First-principles data

compound, functional, remark, "Eth (thermochemical, 0 K) [eV]"
polar dissociation of an isolated TiCl2(NH2)2 molecule to TiCl2(NH2)⁺ and NH2⁻ by electron impact, CCSD(T)//ωB97X-D3(BJ), not checked against measurements; some of this molecule's thresholds have a large triples correction, 10.88
gas-phase dissociative ionization e⁻ + BMe → B⁺ + CH3 + 2 e⁻, CCSD(T)//ωB97X-D3(BJ), not checked against measurements, 12.12
gas-phase dissociative ionization e⁻ + Mo(SiMe3)F5 → MoF5⁺ + SiMe3 + 2 e⁻, B2GP-PLYP-D3(BJ)//ωB97X-D3(BJ), not checked against measurements; the neutral has a lower form, 11.52
gas-phase dissociative ionization e⁻ + RuMe(CO)2 → RuMe(CO) + CO⁺ + 2 e⁻, B2GP-PLYP-D3(BJ)//ωB97X-D3(BJ), not checked against measurements, 15.76
gas-phase electron-impact dissociative ionization e + AlH(OH) → AlH⁺ + OH + 2e, B2GP-PLYP-D3(BJ)//ωB97X-D3(BJ), not checked against measurements, 12.17
the gas-phase dissociative electron attachment e⁻ + In(tBu)2 → In(tBu) + tBu⁻, PBE0-D3(BJ)//ωB97X-D3(BJ), not checked against measurements, 0.89
the gas-phase dissociative electron attachment e⁻ + Zr(MeCp)2(OMe) → Zr(MeCp)(OMe)⁻ + MeCp, B2GP-PLYP-D3(BJ)//ωB97X-D3(BJ), not checked against measurements; a ground state's spin is unsure; spin-contaminated, 4.37
gas-phase dissociative electron attachment e⁻ + PdCp(OH) → Pd(OH)⁻ + Cp, r²SCAN-D4//ωB97X-D3(BJ), not checked against measurements; a ground state's spin is unsure, 1.15
loss of neutral InH2 on electron ionization of gaseous InH2(NiPr2) to leave a rearranged NiPr2⁺ cation and 2 free electrons, ωB97M-V//ωB97X-D3(BJ), not checked against measurements, 7.77
the gas-phase dissociative electron attachment e⁻ + InMe(NHMe) → In(NHMe) + CH3⁻, CCSD(T)//ωB97X-D3(BJ), not checked against measurements, 0.72
gas-phase dissociative electron attachment e⁻ + BEt2Cl → BEtCl + C2H5⁻, r²SCAN-D4//ωB97X-D3(BJ), not checked against measurements, 4.39
I⁺ fragment ion production via e⁻ + GeBr2I2 → GeBr2I + I⁺ + 2e⁻ in the gas phase, CCSD(T)//ωB97X-D3(BJ), not checked against measurements, 12.61